First-principles data

Calculations on ordered NiGe0.25Si0.75 (space group R3, rhombohedral) with PBEsol yield a density of states within about 0.4 eV of the Fermi level of 0.381 states/eV per atom.

With WC, we obtain for ordered In0.5Al0.25Ga0.25P0.75As0.25 (space group Amm2, orthorhombic) a mean electron mass of 0.09 electron masses.